wurtzite aluminum nitride in P63mc, C atom occupying a N lattice site neighboring a Ge atom occupying an Al lattice site (C_N–Ge_Al), charge -1, spin 1/2, about Cs symmetry, nucleus: Al with 4 N at 1.88 to 1.90 Å, 5.23 Å from the atom with the most spin, mean of 2 alike by HSE06 (remark: this charge is never the stable one; the isotropic part lacks core polarization) → ²⁷Al principal hyperfine constant A_ii (smallest in magnitude) 11.0 MHz, aluminum-27 A-tensor principal value ranked second by magnitude 11.1 MHz, largest-magnitude principal component of A(²⁷Al) 12.4 MHz